{"compound": "monoclinic ordered In₀.₂Ga₀.₂Al₀.₆Sb", "space_group": "Cm", "method": "PET-MAD-S 1.6 (machine-learned potential)", "E_form [eV/atom]": -0.25}
{"compound": "tetragonal Hg₂MnS₃", "space_group": "I-4m2", "system": "thallium replacing mercury, 1 out of 8", "method": "SevenNet-0 (machine-learned potential)", "ΔE_sub [eV]": -0.12}